Compound & Case & Functional & Remark & BE(Ta 4f7/2) relative to the Fermi edge with single-line experimental calibration [eV] & Binding energy offset of the tantalum 4f7/2 photoemission peak from the substrate's own peak [eV] \\
\hline
bare Ta(110) slab & surface Ta atom (bonded to 10 Ta, and to C of the adsorbate; level with the adsorbate-free surface's top heavy atom) beside reacted Pt(MeCp)Me3 (split into C8H13Pt (on Ta) and CH3 (on Ta)), areal coverage of 0.81 per square nanometer & RPBE ΔSCF on r2SCAN+rVV10 geometries & its lab check passed, but had no case like this; other products may be lower & 21.86 & 0.29 \\